DFT results

Q: What does revPBE+D3 give for wurtzite ZnSe?
A: The minimum optical phonon frequency ω_min at the Γ point (imaginary modes negative) is 46.17 cm^-1.

Task: estimate the PET-OMat-S (machine-learned potential) result for Al2Ru3Ti (P-3m1).
Answer: minimum optical phonon frequency ω_min at the Γ point (imaginary modes negative) 148.2 cm^-1

Task: estimate the MACE-MPA-0 (machine-learned potential) result for TaW2N3 (Cm).
Answer: minimum optical phonon frequency ω_min at the Γ point (imaginary modes negative) 112.6 cm^-1

Q: What does LDA give for CdMgNa2 (P6_3/mmc) (+3% uniaxial strain along [1-100])?
A: The minimum optical phonon frequency ω_min at the Γ point (imaginary modes negative) is 38.96 cm^-1.

Task: estimate the PET-OMat-S (machine-learned potential) result for Ag2RhRu (P4/mmm).
Answer: minimum optical phonon frequency ω_min at the Γ point (imaginary modes negative) -71.69 cm^-1

Q: What does PBEsol give for NiMo (P4/mmm) (+0.8% biaxial strain in the (001) plane)?
A: The minimum optical phonon frequency ω_min at the Γ point (imaginary modes negative) is 183.3 cm^-1.

Task: estimate the PBE result for Al2Mo (P4/mmm) (+0.75% biaxial strain in the (001) plane).
Answer: minimum optical phonon frequency ω_min at the Γ point (imaginary modes negative) 154.4 cm^-1

Task: estimate the PET-OMat-S (machine-learned potential) result for FeBi2LaO6 (R3).
Answer: minimum optical phonon frequency ω_min at the Γ point (imaginary modes negative) 75.54 cm^-1

Task: estimate the PBE result for PbSnSi6 (P-42m) (on the lattice of SnGeSi6).
Answer: minimum optical phonon frequency ω_min at the Γ point (imaginary modes negative) 44.74 cm^-1

Q: What does PBE give for hcp Cd (P6_3/mmc)?
A: The minimum optical phonon frequency ω_min at the Γ point (imaginary modes negative) is 31.46 cm^-1.

Task: estimate the MACE-MPA-0 (machine-learned potential) result for Sn2BiKO6 (Fm-3m).
Answer: minimum optical phonon frequency ω_min at the Γ point (imaginary modes negative) -253.1 cm^-1

Task: estimate the PBE result for NaCl-type HfC (+2% biaxial strain in the (001) plane).
Answer: minimum optical phonon frequency ω_min at the Γ point (imaginary modes negative) 373.7 cm^-1